First-principles data

HISS run on Hf-Al compound HfAl3 [Pm-3m, no. 221], pressure: 12 GPa finished: calculated band gap = 0.00 eV [lab value: HfAl3 (I4/mmm) at ambient pressure: band gap 0 eV (metallic, no gap)]
DFT-PBEsol run on Zn-Sc-Pd compound Zn2ScPd2 [C2/m, no. 12], cell parameters taken from Mg2ScPd2 finished: calculated band gap = 0.00 eV
DFT-HSE06 run on φ-AgIn2 [I4/mcm, no. 140], pressure: 1 GPa finished: calculated band gap = 0.00 eV [lab value: AgIn2 (C16, I4/mcm) at ambient pressure: band gap 0 eV (a metal, no gap)]
DFT-r2SCAN run on ScRhAu2 [P4/mmm], -3% uniaxial strain along [110] finished: calculated band gap = 0.00 eV
PBE0-1/3 run on Sb2SO6 [C2/c] finished: calculated band gap = 5.72 eV
HSE06+D3(BJ) run on Mo3S5Te [Cm, no. 8] finished: calculated band gap = 1.03 eV
TPSS run on Ca2AuIn [P4/mmm] finished: calculated band gap = 0.00 eV
DFT-r2SCAN run on sodium lanthanum vanadium oxide NaLaVO4 [P4/nmm, no. 129] (remark: not the ground state) finished: calculated band gap = 0.27 eV
mBEEF run on niobium tungsten aluminum nitride NbW2AlN4 [P3m1, no. 156] finished: calculated band gap = 0.00 eV
DFT-r2SCAN run on Rb2MgSiO4 [I-42m, no. 121] finished: calculated band gap = 4.42 eV
DFT-HSE06 run on ordered In0.5Al0.5 [C2/m, no. 12] (remark: doubtful: it relaxed to a cell whose proportions differ from the given one's by over 8%) finished: calculated band gap = 0.00 eV
HSEsol run on cadmium sulfide CdS [Cmc2_1, no. 36] finished: calculated band gap = 2.10 eV [lab value: CdS (wurtzite, P63mc): band gap 2.42 eV (at Γ)]
optB86b-vdW run on In2Ga [C2/m] finished: calculated band gap = 0.00 eV
WC run on NaCaAt3 [P63/mmc], at 2 GPa finished: calculated band gap = 1.48 eV
DFT-HSE06 run on GaAl3N3As [R3m, no. 160] finished: calculated band gap = 0.00 eV
DFT-HSE06 run on Rh-Pt-Sn compound RhPt2Sn2 [P-3m1, no. 164] finished: calculated band gap = 0.00 eV
DFT-HSE06 run on Mg2AsH [R-3m] finished: calculated band gap = 2.52 eV
sX-LDA run on ordered Sn0.5Ge0.5S2 [I-4, no. 82], +4.5% biaxial strain parallel to (100) finished: calculated band gap = 2.62 eV
HSE06+D3(BJ) run on In2BiSbSe4Te2 [Cm, no. 8] finished: calculated band gap = 0.37 eV
DD-RSH-CAM run on ordered Cd0.75Zn0.25Se [I-42m, no. 121] finished: calculated band gap = 2.05 eV
DFT-HSE06 run on BTaO4 [F-43m, no. 216] finished: calculated band gap = 6.43 eV
DFT-HSE06 run on iron aluminum silicide Fe2AlSi [P4/mmm, no. 123], -2.4% biaxial strain parallel to (100) finished: calculated band gap = 0.00 eV
DFT-PBEsol run on lanthanum aluminum oxide La3AlO [Pm-3m, no. 221], [110]–[001] shear strain: +3.38% finished: calculated band gap = 0.00 eV
OFR2 run on Sr-In compound Sr2In [I4/mmm, no. 139] finished: calculated band gap = 0.00 eV